Calculated properties

Task: estimate the RPBE result for one adsorbed Ta atom on an Al(111) substrate (remark: the same calculation in r2SCAN+rVV10 missed its lab check on metal adatoms).
Answer: adatom adsorption energy, E_ads = E(slab+atom) − E(slab) − E(atom) -4.019 eV

Task: estimate the r2SCAN+rVV10 result for a single Ru adatom on the Cu_0.75Pd_0.25 top layer of Cu(111) (remark: this method missed its lab check on metal adatoms; the added element's arrangement is assumed).
Answer: adatom adsorption energy, E_ads = E(slab+atom) − E(slab) − E(atom) -3.427 eV

Q: What does r2SCAN+rVV10 give for a single Zn adatom on bare α-quartz SiO2(0001), closed by siloxane bridges (remark: this method missed its lab check on metal adatoms)?
A: The adatom adsorption energy, E_ads = E(slab+atom) − E(slab) − E(atom) is -0.107 eV.

Q: What does r2SCAN+rVV10 give for a single Mo adatom on the Ru_0.75Pd_0.25 top layer of Ru(0001) (remark: this method missed its lab check on metal adatoms; the added element's arrangement is assumed)?
A: The adatom adsorption energy, E_ads = E(slab+atom) − E(slab) − E(atom) is -5.138 eV.